Calculated properties

formula & space group & case & theory & remark & result \\
\hline
wurtzite AlN & P63mc & Pt on Al's site, charge +2, spin 1/2, about Cs symmetry, nucleus: N with 3 Al at 1.94 to 1.95 Å and 1 Pt at 1.97 Å, 1.97 Å from the atom with the most spin & HSE06 hybrid DFT & - & isotropic ¹⁴N hfcc 1.06 MHz; nitrogen-14 anisotropic hyperfine parameter (A∥ − a)/2 4.43 MHz; e²Qq/h (¹⁴N) 5.71 MHz; η$_Q$ 0.14; spin density integrated over the atom's Voronoi cell 0.074 electrons; s-orbital spin population in the atom's PAW sphere 0.001 electrons \\
hexagonal boron nitride & - & B-site Be (BeB), at the measured lattice, charge 0, spin 1/2, about C2v symmetry, nucleus: N with 3 B at 1.44 to 1.45 Å, 2.45 Å from the atom with the most spin, mean of 2 alike & r2SCAN on HSE06 geometries & in a test radical the isotropic part was over 25% off the all-electron value & isotropic ¹⁴N hfcc 2.49 MHz; nitrogen-14 anisotropic hyperfine parameter (A∥ − a)/2 2.27 MHz \\
wurtzite gallium(III) nitride & - & Fe-Sc pair (FeGa–ScGa), charge +1, spin 2, about C1 symmetry, nucleus: N with 1 Fe at 1.94 Å and 3 Ga at 1.96 to 1.97 Å, 1.94 Å from the atom with the most spin, mean of 2 alike & PBEsol on HSE06 geometries & - & isotropic ¹⁴N hfcc 6.31 MHz; nitrogen-14 anisotropic hyperfine parameter (A∥ − a)/2 1.46 MHz; e²Qq/h (¹⁴N) -0.80 MHz; spin density integrated over the atom's Voronoi cell 0.198 electrons \\